DFT results

Crystal	Symmetry	System	Theory	Remark	A_iso(²⁹Si) [MHz]	Anisotropic ²⁹Si hyperfine constant b (A∥ = a + 2b) [MHz]
diamond cubic Si	Fd-3m	interstitial Si, charge -1, spin 1/2, about C2v symmetry, nucleus: Si with 4 Si at 2.29 to 2.46 Å, part of the defect and with the most spin, mean of 2 alike	HSE06	probably depends on the cell's size; sensitive to the k-mesh; the isotropic part lacks core polarization	-13.2	-16.9